Computed values

W2Re2TeSSe6 in Pm was studied in SCAN (remark: doubtful: it includes the strain energy of another functional's geometry), where its formation energy referenced to the Pmn21 phases of WReSSe$_{3}$ and WReTeSe$_{3}$ equals 1.318 meV per atom.